Task: estimate the r2SCAN meta-GGA result for Tc$_3$Ni (I4/mmm, #139).
Answer: total magnetic moment per atom 0.00 Bohr magnetons per atom

Q: What does Boltzmann equation in r2SCAN give for KBaHfNbO6 (F-43m) (temperature: 300)?
A: The r2SCAN direction-averaged lattice thermal conductivity κ$_L$ at 300 K is 7.5 W/m-K, the 300 K lattice thermal conductivity (LTC) in the lowest-κ direction from r2SCAN Boltzmann transport calculations is 7.50 W/m-K, the anisotropy factor κ$_{lat}$(max)/κ$_{lat}$(min) at T = 300 K from the BTE with the r2SCAN meta-GGA is 1.00, the average relative linewidth ⟨Γ/ω⟩ at 300 K from the r2SCAN phonon Boltzmann equation is 1.80 % and the coherence fraction κ$_C$/(κ$_P$ + κ$_C$) at 300 K from r2SCAN BTE calculations is 6.00 %.